First-principles data

Compound & Space group & Case & Functional & Remark & Result \\
\hline
delta-titanium hydride & Fm-3m, No. 225 & F substitutional on H (F_H), 1 of 16 replaced & r²SCAN+rVV10 & doubtful: it includes the strain energy of another functional's geometry & substitution energy -2.42 eV \\
InS & P63/mmc & sheet, 1 layer & HSEsol & - & ionisation energy 7.02 eV \\